- diamond cubic Si (space group Fd-3m), interstitial Ru, M_tot = 1 μ_B at q = +1, M_tot = 2 μ_B at q = 0: hybrid DFT (HSE06) (remark: such values missed their lab check) full width at half maximum of the emission band at 0 K for electron capture at charge +1 0.06 eV, emission linewidth at 0 K for hole capture by the 0 charge state 0.06 eV
- 4H-SiC, C vacancy next to an O dopant on a C site, first defect on the hexagonal (h) and second on the cubic (k) C site, net magnetic moment 0 μB when the charge is +2 and 1 μB when it is +1: DD-r2SCAN (remark: such values missed their lab check) full width at half maximum of the emission band at 0 K for electron capture at charge +2 0.41 eV, emission linewidth at 0 K for hole capture by the +1 charge state 0.39 eV
- bixbyite In2O3 (space group Ia-3), interstitial H next to a C dopant on an O site, M_tot = 1 μ_B at q = +2, M_tot = 0 μ_B at q = +1: DD-r2SCAN (remark: it has rearranged away from the named sites; one charge is never the lowest (negative U); a lower electronic state was found; the host also self-traps holes; such values missed their lab check) emission linewidth at 0 K for hole capture by the +1 charge state 0.46 eV
- hexagonal La2O3 (space group P-3m1), C dopant on an O site, M_tot = 1 μ_B at q = +1, M_tot = 2 μ_B at q = 0, metastable state at q = 0: hybrid DFT (HSE06) (remark: one charge is never the lowest (negative U); the host also self-traps holes; such values missed their lab check) emission linewidth at 0 K for hole capture by the 0 charge state 0.44 eV
- HfZrO4 (space group Pc), C on O's site, on the O site with 2 Hf + 2 Zr neighbours at a mean 2.19 Å, net spin 0 μB at charge +2 and 1 μB at charge +1, in a metastable form at charge +2: DFT (r2SCAN) (remark: one charge is never the lowest (negative U); the host also self-traps holes; such values missed their lab check) emission linewidth at 0 K for hole capture by the +1 charge state 0.51 eV
- wurtzite AlN (space group P63mc), Li dopant on an Al site, M_tot = 1 μ_B at q = -1, M_tot = 0 μ_B at q = -2: DD-r2SCAN (remark: such values missed their lab check) full width at half maximum of the emission band at 0 K for electron capture at charge -1 0.64 eV, emission linewidth at 0 K for hole capture by the -2 charge state 0.56 eV
- cubic Y2O3 (space group Ia-3), Ni on Y's site, on the Y site with 6 O neighbours at a mean 2.28 Å, net spin 2 μB at charge -1 and 1 μB at charge -2, in a metastable form at charge -2: hybrid DFT (HSE06) (remark: one vibration describes it poorly; the host also self-traps holes; such values missed their lab check) emission linewidth at 0 K for hole capture by the -2 charge state 0.45 eV
- rutile SnO2 (space group P42/mnm), S dopant on an O site, M_tot = 1 μ_B at q = +1, M_tot = 0 μ_B at q = 0: HISS (remark: one charge is never the lowest (negative U); such values missed their lab check) full width at half maximum of the emission band at 0 K for electron capture at charge +1 0.46 eV, emission linewidth at 0 K for hole capture by the 0 charge state 0.45 eV
- cubic C (space group Fd-3m), O substitutional next to a Be substitutional, M_tot = 1 μ_B at q = +1, M_tot = 0 μ_B at q = 0: DFT (r2SCAN) (remark: such values missed their lab check) full width at half maximum of the emission band at 0 K for electron capture at charge +1 0.41 eV
- MgO (space group Fm-3m), Fe on Mg's site, net spin 5 μB at charge +1 and 4 μB at charge 0: hybrid DFT (HSE06) (remark: such values missed their lab check) emission linewidth at 0 K for hole capture by the 0 charge state 0.72 eV
- monoclinic ZrO2, Pt dopant on a Zr site, M_tot = 1 μ_B at q = -3, M_tot = 0 μ_B at q = -4, metastable state at q = -3: DD-r2SCAN (remark: it has rearranged away from the named sites; one charge is never the lowest (negative U); the host also self-traps holes; such values missed their lab check) emission linewidth at 0 K for hole capture by the -4 charge state 0.43 eV
- wurtzite GaN (space group P63mc), interstitial H next to an O dopant on a N site, M_tot = 1 μ_B at q = +1, M_tot = 0 μ_B at q = 0, metastable state at q = +1: HISS (remark: one charge is never the lowest (negative U); the pair isn't bound at some charges; such values missed their lab check) full width at half maximum of the emission band at 0 K for electron capture at charge +1 0.62 eV
- beta-Ga2O3, Rh dopant on a Ga site, Ga site type: 6 × O at mean 2.00 Å, spin polarization 1 μB at q = +1 and 0 μB at q = 0: DD-r2SCAN (remark: the host also self-traps holes; such values missed their lab check) emission linewidth at 0 K for hole capture by the 0 charge state 0.52 eV
- monoclinic HfO2 (space group P21/c), Ti on Hf's site next to interstitial N, net spin 0 μB at charge +3 and 1 μB at charge +2, in a metastable form at charge +2: hybrid DFT (HSE06) (remark: it has rearranged away from the named sites; such values missed their lab check) full width at half maximum of the emission band at 0 K for electron capture at charge +3 0.56 eV
- alpha-Al2O3 (space group R-3c), Mo on Al's site, net spin 1 μB at charge +2 and 2 μB at charge +1: hybrid DFT (HSE06) (remark: such values missed their lab check) full width at half maximum of the emission band at 0 K for electron capture at charge +2 0.76 eV, emission linewidth at 0 K for hole capture by the +1 charge state 0.70 eV
- zinc blende GaP (space group F-43m), P self-interstitial, M_tot = 1 μ_B at q = 0, M_tot = 0 μ_B at q = -1: DFT (r2SCAN) (remark: such values missed their lab check) emission linewidth at 0 K for hole capture by the -1 charge state 0.12 eV
- cubic Sc2O3, N dopant on an O site, M_tot = 1 μ_B at q = +4, M_tot = 2 μ_B at q = +3, metastable state at q = +3: hybrid DFT (HSE06) (remark: it has rearranged away from the named sites; one charge is never the lowest (negative U); a lower electronic state was found; such values missed their lab check) full width at half maximum of the emission band at 0 K for electron capture at charge +4 0.54 eV, emission linewidth at 0 K for hole capture by the +3 charge state 0.57 eV
- zinc blende GaAs, Tc dopant on a Ga site, M_tot = 1 μ_B at q = +1, M_tot = 0 μ_B at q = 0: DD-r2SCAN (remark: such values missed their lab check) full width at half maximum of the emission band at 0 K for electron capture at charge +1 0.10 eV, emission linewidth at 0 K for hole capture by the 0 charge state 0.09 eV
- β-Si3N4, interstitial H next to a Ti dopant on a Si site, M_tot = 1 μ_B at q = -2, M_tot = 0 μ_B at q = -3, metastable state at q = -2: DD-r2SCAN (remark: a lower electronic state was found; the pair isn't bound at some charges; such values missed their lab check) emission linewidth at 0 K for hole capture by the -3 charge state 0.68 eV
- anatase (TiO2), Fe dopant on a Ti site, M_tot = 5 μ_B at q = -1, M_tot = 4 μ_B at q = -2: DD-r2SCAN (remark: the host also self-traps holes; such values missed their lab check) emission linewidth at 0 K for hole capture by the -2 charge state 0.56 eV
- bromellite (BeO), O vacancy, M_tot = 1 μ_B at q = +1, M_tot = 0 μ_B at q = 0: HISS (remark: such values missed their lab check) full width at half maximum of the emission band at 0 K for electron capture at charge +1 0.94 eV, emission linewidth at 0 K for hole capture by the 0 charge state 1.01 eV
- hafnon (HfSiO4), vanadium dopant on a Hf site, M_tot = 1 μ_B at q = 0, M_tot = 2 μ_B at q = -1: DFT (r2SCAN) (remark: such values missed their lab check) emission linewidth at 0 K for hole capture by the -1 charge state 0.50 eV
- alpha-quartz SiO2 (space group P3221), C on O's site next to interstitial Cu, net spin 1 μB at charge 0 and 0 μB at charge -1, in a metastable form at charge -1: HISS (remark: such values missed their lab check) full width at half maximum of the emission band at 0 K for electron capture at charge 0 0.61 eV, emission linewidth at 0 K for hole capture by the -1 charge state 0.62 eV
- zinc blende Si0.5Ge0.5 (space group F-43m), Ag dopant on a Si site, alloy with ordered site occupancy, spin-only moment 2 μ_B at charge state +1, 1 μ_B at charge state 0: DFT (r2SCAN) (remark: the spin is unsure; such values missed their lab check) full width at half maximum of the emission band at 0 K for electron capture at charge +1 0.03 eV